DFT results

Ag$_{14}$AuSn (Amm2, #38)
functional: DFT-r2SCAN
ħω_p: 6.27 eV
square root of the mean-square Fermi velocity: 9.71 ×10⁵ m/s
resistivity–mean free path product (ρλ): 13.3 ×10⁻¹⁶ Ω m²
minimum plasma frequency: 6.05 eV
ħω_p (max): 6.49 eV
resistivity–mean free path product along the best axis: 12.5 ×10⁻¹⁶ Ω m²

BaSi$_{3}$ (P6$_{3}$/mmc, #194)
functional: DFT-r2SCAN
ħω_p: 5.89 eV
square root of the mean-square Fermi velocity: 9.16 ×10⁵ m/s
resistivity–mean free path product (ρλ): 14.8 ×10⁻¹⁶ Ω m²
minimum plasma frequency: 2.73 eV
ħω_p (max): 9.44 eV
resistivity–mean free path product along the best axis: 6.59 ×10⁻¹⁶ Ω m²

K$_{3}$Tl$_{3}$HgBr$_{8}$ (R$\bar{3}$m, #166)
functional: DFT-r2SCAN
r2SCAN band gap without spin-orbit coupling: 2.40 eV

Y2Fe2Ir3B4 (Fmmm)
functional: DFT-r2SCAN
stiffness matrix element C$_{11}$: 390 GPa
stiffness matrix element C$_{12}$: 126 GPa
stiffness matrix element C$_{13}$: 123 GPa
stiffness matrix element C$_{22}$: 250 GPa
stiffness matrix element C$_{23}$: 190 GPa
stiffness matrix element C$_{33}$: 266 GPa

LaMg$_{3}$Sn$_{2}$ (C2/m, #12)
functional: DFT-r2SCAN
modulus of elasticity in shear: 18.5 GPa
elastic modulus (E): 49.4 GPa
transverse contraction ratio: 0.34
mass density: 4.77 g/cm3
bulk modulus −V(∂P/∂V): 49.6 GPa
elastic anisotropy (universal index): 1.9

SrIn$_{2}$CrF$_{8}$ (P$\bar{1}$, #2)
functional: r2SCAN+U
electron effective mass m$_{n}$* (density of states): 0.55 m_0
300 K effective density of conduction-band states N$_{C}$: 1e+19 per cm³
energy difference from the first conduction band to the next with the same spin: 1.34 eV
energy separation to the opposite-spin conduction band minimum: 0.05 eV
hole effective mass: 22 m_0
density-of-states mass m$_{d}$* for holes: 9.0 m_0

Na8TiP4 (Fd-3m)
functional: DFT-r2SCAN
principal component of the electric field gradient at the titanium site: 0.00 ×10²¹ V/m²
principal component of the electric field gradient at the phosphorus site: -1.52 ×10²¹ V/m²
quadrupole asymmetry parameter for phosphorus: 0.00

HfAu4Zn3 (P4/mmm)
functional: DFT-r2SCAN
stiffness matrix element C$_{11}$: 186 GPa
stiffness matrix element C$_{12}$: 87.4 GPa
stiffness matrix element C$_{13}$: 132 GPa
stiffness matrix element C$_{33}$: 151 GPa
stiffness matrix element C$_{44}$: 48.4 GPa
stiffness matrix element C$_{66}$: 11.4 GPa

MnCo$_{4}$Ga$_{3}$ (Pmmm, #47)
functional: DFT-r2SCAN
formation energy per atom: -0.20 eV per atom

Sc$_{2}$Ni$_{4}$GaSi$_{3}$ (P$\bar{4}$m2, #115)
functional: DFT-r2SCAN
unscreened plasma energy of the conduction electrons: 4.79 eV
minimum unscreened plasma energy over polarizations: 3.91 eV
energy of the lowest plasmon mode: 17.38 eV
negative of the ratio of the real to the imaginary part of the permittivity at 633 nm: 0.10
total solar absorptance of an opaque surface: 41 %
luminous transmittance T$_{lum}$ for a 10 nm thin film: 36 %

C$_{16}$H$_{10}$ClNO$_{2}$ (P$\bar{1}$, #2)
functional: r2SCAN+rVV10
effective electron mass at 4° to the a direction: 6.1 m_0
electron effective mass at 13° from the normal to the ab plane: 10 m_0

VCrAs2 (Pmc21)
functional: DFT-r2SCAN
stiffness matrix element C$_{11}$: 167 GPa
stiffness matrix element C$_{12}$: 47.7 GPa
stiffness matrix element C$_{13}$: 59.5 GPa
stiffness matrix element C$_{22}$: 173 GPa
stiffness matrix element C$_{23}$: 64.0 GPa
stiffness matrix element C$_{33}$: 173 GPa

Y$_{2}$Pd$_{2}$Ag$_{3}$ (C2/m, #12)
functional: DFT-r2SCAN
principal component of the electric field gradient at the yttrium site: 3.95 ×10²¹ V/m²
quadrupole asymmetry parameter for yttrium: 0.28
principal component of the electric field gradient at the palladium site: 12.7 ×10²¹ V/m²
quadrupole asymmetry parameter for palladium: 0.77
magnitude of e²qQ/h at the Pd site: 203 MHz
Pd NQR frequency ν$_{NQR}$ (highest line): 55.6 MHz

Cd$_{6}$TiO$_{8}$ (Fm$\bar{3}$m, #225)
functional: DFT-r2SCAN
effective mass of electrons: 0.24 m_0

K2Ag2TiTe4 (C222)
functional: r2SCAN+rVV10
K 3p orbital occupancy per atom: 6.0
occupied K 3p band center relative to the valence band maximum: -14.52 eV
Ag 4d orbital occupancy per atom: 9.9
occupied Ag 4d band center relative to the valence band maximum: -4.33 eV
Ti 3d orbital occupancy per atom: 2.8
occupied Ti 3d band center relative to the valence band maximum: -1.92 eV

V$_{2}$Ni$_{2}$Rh (C2/m, #12)
functional: DFT-r2SCAN
remark: metallic, and in good metals electrons carry most of the heat
bulk modulus divided by modulus of rigidity: 2.56
longitudinal elastic wave velocity (v$_{l}$): 6.21 km/s
sound velocity v$_{T}$ (shear mode): 3.15 km/s
mean sound velocity v$_{m}$: 3.53 km/s
Debye temp.: 456 K
minimum lattice contribution to the thermal conductivity: 1.3 W m-1 K-1

Ca$_{2}$P (I4/mmm, #139)
functional: r2SCAN+rVV10
absorption cross section per unit volume of a small sphere in water from 400 to 700 nm: 5.7 μm²/μm³
absorption cross section per unit volume of a small sphere in water from 700 to 1350 nm: 2.9 μm²/μm³

Sc$_{6}$CuAl$_{5}$ (Cmmm, #65)
functional: DFT-r2SCAN
average volume per atom: 18.9 Å³ per atom

Sr$_{2}$CuGeSi$_{2}$ (Fmmm, #69)
functional: DFT-r2SCAN
mean Bader effective charge Q$_{B}$ of Sr: 1.38 e
mean Bader effective charge Q$_{B}$ of Cu: -0.47 e
mean Bader effective charge Q$_{B}$ of Ge: -0.99 e
mean Bader effective charge Q$_{B}$ of Si: -0.65 e

ZnCoRhO4 (Imma)
functional: r2SCAN+U
magnitude of e²qQ/h at the Co site: 18.2 MHz
Co NQR frequency ν$_{NQR}$ (highest line): 3.85 MHz
principal component of the electric field gradient at the rhodium site: -2.03 ×10²¹ V/m²
quadrupole asymmetry parameter for rhodium: 0.57

HgNpSnBr6 (P312)
functional: r2SCAN+rVV10
fully spin-polarised energy range at the top of the valence band: 0.21 eV
opposite-spin conduction band edge above the CBM: 0.68 eV

luzonite-type InGa$_{3}$P$_{4}$
functional: DFT-r2SCAN
modulus of elasticity in shear: 49.6 GPa
elastic modulus (E): 124 GPa
transverse contraction ratio: 0.25
mass density: 4.31 g/cm3
bulk modulus −V(∂P/∂V): 81.7 GPa
elastic anisotropy (universal index): 0.45

Cs3AcV2S8 (P-3m1)
functional: r2SCAN+rVV10 shifted to the HSE06 gap
n(E ⊥ c) at 589 nm: 2.67
n$_{c}$(589 nm): 2.64

Sr$_{3}$Cr$_{2}$O$_{8}$ (C2, #5)
functional: r2SCAN+U
Cr atomic magnetic moment μ(Cr): 0.77 μB

Y3CrO6 (R-3)
functional: r2SCAN+U
stiffness matrix element C$_{15}$: 8.7 GPa

Cs$_{2}$SeI$_{6}$ (Fm$\bar{3}$m, #225)
functional: r2SCAN+rVV10
Cs 5p orbital occupancy per atom: 6.0
occupied Cs 5p band center relative to the valence band maximum: -7.37 eV
Se 4p orbital occupancy per atom: 3.6
I 5p orbital occupancy per atom: 5.3
occupied I 5p band center relative to the valence band maximum: -1.33 eV

Tl$_{2}$CeDySe$_{4}$ (P2/m, #10)
functional: DFT-HSE06
remark: 4f levels left out
calculated E$_{g}$: 1.80 eV

LiIn$_{2}$AsSe$_{2}$ (I$\bar{4}$m2, #119)
functional: r2SCAN+rVV10
effective mass of electrons: 0.13 m_0

TaNi4Zn3 (P4/mmm)
functional: DFT-r2SCAN
tantalum 5d density of states at the Fermi energy per eV per tantalum atom: 0.90
nickel 3d density of states at the Fermi energy per eV per nickel atom: 0.52
zinc 3d density of states at the Fermi energy per eV per zinc atom: 0.009

Th$_{3}$Ni$_{4}$Si$_{4}$ (Immm, #71)
functional: DFT-r2SCAN
absorption cross section per unit volume of a small sphere in water from 400 to 700 nm: 14 μm²/μm³
absorption cross section per unit volume of a small sphere in water from 700 to 1350 nm: 6.4 μm²/μm³

Ta$_{2}$Ni$_{2}$GeSi (Pmc2$_{1}$, #26)
functional: DFT-r2SCAN
remark: metallic, and in good metals electrons carry most of the heat
bulk modulus divided by modulus of rigidity: 2.37
longitudinal elastic wave velocity (v$_{l}$): 5.49 km/s
sound velocity v$_{T}$ (shear mode): 2.85 km/s
mean sound velocity v$_{m}$: 3.19 km/s
Debye temp.: 398 K
minimum lattice contribution to the thermal conductivity: 1.1 W m-1 K-1

PtCuAu$_{2}$ (P4mm, #99)
functional: DFT-r2SCAN
principal component of the electric field gradient at the copper site: -0.13 ×10²¹ V/m²
quadrupole asymmetry parameter for copper: 0.00
magnitude of e²qQ/h at the Cu site: 0.710 MHz
Cu NQR frequency ν$_{NQR}$ (highest line): 0.355 MHz